Calculated properties

## bare C54-phase TiSi$_2$(001), inhibitor layer of 3-hexyne (bound by hexyne → C6H9* + H*), 1.57 nm² cell, 0.6 molecules per nm²
r2SCAN+rVV10 results
remark: the slab has a lower form
mean C-Ti bond length to the surface: 2.38 Å
mean C-Si bond length to the surface: 1.88 Å
mean q$_B$ of the largest adsorbed fragment of each molecule: -2.04 e
change in the surface-normal dipole moment per cell compared with the uninhibited surface, positive if its positive end is on the vacuum side: 0.22 e Å